DFT results

Formula	Symmetry	Theory	Remark	Result
Nb<sub>2</sub>Co<sub>2</sub>Zn	P4/mbm	r2SCAN meta-GGA	-	real part of the relative permittivity at 633 nm 11; imaginary part of the dielectric function at 633 nm 31
Ca<sub>6</sub>Ge<sub>2</sub>O	P2<sub>1</sub>/c	r2SCAN meta-GGA	-	average net Bader charge per Ca atom 1.29 e; average net Bader charge per Ge atom -2.59 e; average net Bader charge per O atom -1.57 e
La<sub>2</sub>ScPt<sub>3</sub>Sn<sub>4</sub>	P-4m2	r2SCAN meta-GGA	-	avg. Im ε<sub>inter</sub> for λ from 800 to 2500 nm 24
SrPd<sub>7</sub>Sb<sub>2</sub>P<sub>2</sub>	C2/m	r2SCAN meta-GGA	-	Fermi-level DOS including spin-orbit effects 0.45 per eV per atom
AuNp(PO4)2	P-1	r²SCAN+U	-	μ<sub>0M</sub> 0.11 T
AgAuZn4	C2/m	r2SCAN meta-GGA	-	reflectivity (450 nm) 68 %; reflectivity (550 nm) 68 %; reflectivity (633 nm) 72 %; reflectivity (650 nm) 73 %
Rh2CuSn	P4/mmm	r2SCAN meta-GGA	-	Rh 4d partial density of states at the Fermi level per eV per Rh atom 0.70; Cu 3d partial density of states at the Fermi level per eV per Cu atom 0.35; Sn 5s partial density of states at the Fermi level per eV per Sn atom 0.022; Sn 5p partial density of states at the Fermi level per eV per Sn atom 0.094
MnInHfS<sub>3</sub>	Cmcm	r2SCAN meta-GGA	-	Fermi-level DOS including spin-orbit effects 0.29 per eV per atom
1T-niobium diselenide	P-3m1	r²SCAN+rVV10	-	11 component of the elastic stiffness tensor in Voigt notation 140 GPa; 12 component of the elastic stiffness tensor in Voigt notation 30.6 GPa; 13 component of the elastic stiffness tensor in Voigt notation 14.8 GPa; 33 component of the elastic stiffness tensor in Voigt notation 49.4 GPa; 44 component of the elastic stiffness tensor in Voigt notation 15.9 GPa; 14 component of the elastic stiffness tensor in Voigt notation -6.3 GPa
RbAcGeO<sub>4</sub>	P2<sub>1</sub>/m	r²SCAN+SOC	-	r2SCAN+SOC band gap 4.22 eV
MoGaGe	Fdd2	r2SCAN meta-GGA	-	real part of the relative permittivity at 633 nm 12; imaginary part of the dielectric function at 633 nm 23
Ti4Ru	R-3m	r2SCAN meta-GGA	-	interband ε<sub>2</sub> at 3 eV 21; interband ε<sub>2</sub> at 5 eV 9.6
Ni<sub>2</sub>RhGe	Fmmm	r2SCAN meta-GGA	metallic, and in good metals electrons carry most of the heat	B/G ratio 2.69; longitudinal speed of sound 5.66 km s⁻¹; shear-wave speed c<sub>s</sub> 2.82 km s⁻¹; average speed of sound 3.17 km s⁻¹; Debye temperature T<sub>D</sub> 410 K; minimum lattice contribution to the thermal conductivity 1.2 W/m·K
Rb2Hg7	P-3m1	r2SCAN meta-GGA	-	atomic volume 31 Å³ per atom
K2LaPuO6	Fm-3m	r²SCAN+U	-	⟨V<sub>Bader</sub>⟩(K) 19.5 Å^3; ⟨V<sub>Bader</sub>⟩(La) 18.5 Å^3; ⟨V<sub>Bader</sub>⟩(Pu) 12.9 Å^3; ⟨V<sub>Bader</sub>⟩(O) 16.1 Å^3
GaAl<sub>5</sub>	P-3m1	r2SCAN meta-GGA	-	density of states at the Fermi level 0.38 per eV per atom